Computed values

Crystal, System, Functional, Remark, NQCC C_Q for Ga-71 [MHz]
a-InGaZnO₄ cooled at a rate of 3 × 10¹² K/s, "Ga atom (bonded to 5 O at 1.87 to 2.09 Å), defect-free, quenched sample 3", HSE06 on r2SCAN geometries, such values missed their lab check; a learned potential made the glass, -7.7